[r²SCAN with HSE06 band edges] chalcopyrite Ga2AsP, vacant As site, growth conditions giving the lowest defect formation energy (remark: further charges may be stable): formation energy with Fermi level in mid gap = 2.76 eV
[r²SCAN with HSE06 band edges] Cu3 La3 Sb4 (space group I-43d, cubic), Sb interstitial, growth conditions giving the lowest defect formation energy: formation energy with Fermi level at valence band top (charge +3) = 3.70 eV, formation energy with Fermi level at valence band top (charge +1) = 3.66 eV, formation energy with Fermi level at valence band top (charge 0) = 4.18 eV
[HSE06 hybrid DFT] C2H5AgN2O5 (glycine silver nitrate) (space group P21/c, monoclinic), (010) surface, 2 O termination above H, from the bulk band edges: electron affinity = 2.80 eV
[r²SCAN with HSE06 band edges] low clinoenstatite magnesium metasilicate, Mg-on-Si antisite defect, at (0.05, 0.16, 0.82) on a 4e lattice site: transition level above valence band (+2/+1) = 0.33 eV, transition level below conduction band (+2/+1) = 6.39 eV, transition level above valence band (-1/-2) = 2.94 eV, transition level below conduction band (-1/-2) = 3.78 eV
[r2SCAN meta-GGA] BAs (boron arsenide) (space group F-43m, cubic), interstitial P diffusion, zinc-blende, q = +1: migration barrier (in all three dimensions) = 1.42 eV
[r2SCAN meta-GGA] NaLuS2 (sodium lutetium sulfide) (space group R-3m, rhombohedral), (10-14) surface, S termination above NaLu, from the bulk band edges: ionization potential = 5.42 eV
[r²SCAN+rVV10] Mg2HgCdSe4 (space group I-42m), (001) surface, ending in Hg (out of HgCd) over 2 Se, from the bulk band edges: electron affinity = 4.58 eV
[r2SCAN meta-GGA] Ni3 O16 P4 Sn1 (space group Pm, monoclinic): energy of formation = -1.89 eV per atom
[r2SCAN meta-GGA] Ag1 Li2 Sn1 (space group F-43m, cubic), (110) surface, Ag1 Li2 Sn1 termination above Ag1 Li2 Sn1: outer atoms move out from slab middle (Ag) = -0.27 Å, outer atoms move out from slab middle (Sn) = 0.10 Å
[r²SCAN with HSE06 band edges] brannerite-type cadmium metavanadate (space group C2/m, monoclinic), Cd-on-vanadium antisite defect: unpaired electrons (charge +1) = 0.00, unpaired electrons (charge 0) = 1, unpaired electrons (charge -1) = 0.00, unpaired electrons (charge -3) = 0.00
[r2SCAN meta-GGA] Ge3 Ta5 (space group I4/mcm, tetragonal): nearest neighbours (Ge–Ge) = 2.58 Å, nearest neighbours (Ta–Ta) = 2.58 Å, nearest neighbours (Ta–Ge) = 2.68 Å
[r²SCAN+rVV10] C14H10HgN6S2 (space group C2/c), (20-1) surface, ending in CNS (out of CHNS) over H (out of CH2), H (out of CH), half a plane of C, half a plane of C, Hg, HN, half a plane of C, half a plane of C, CHNS, C (out of CH), CH (out of CH2) and 2 N and, on the other side, ending in H (out of CH2) over H (out of CH), half a plane of C, half a plane of C, HN, half a plane of C, half a plane of C, CHNS, C (out of CH), CH (out of CH2), 2 N, CH2, CH, H (out of CHNS) and 2 C: filled surface states above valence top = 0.21 eV, empty surface states below conduction bottom = 0.21 eV, mean tensile surface stress averaged over directions = 0.0 N/m